Calculated properties

GFN1-xTB (tight binding) predicts that hexagonal SiSn [P63/mmc, No. 194] (remark: doubtful: it relaxed to a cell whose proportions differ from the given one's by over 8%) has a volume per atom of 18.9 Å³ per atom.
DFT (LDA) gives cubic Cd3ZnTe4 [P-43m, No. 215] a calculated Eg^dir of 0.815 eV.
HSE06@PBE predicts that tetragonal Pb2SnGeF8 [P4mm, No. 99] (at the lattice parameters of Ca2SnGeF8) has a calculated Eg^dir of 4.210 eV.
DFT-PBE predicts that K5Sr2As3 [I4/mmm] has a calculated electronic band gap of 0.21 eV.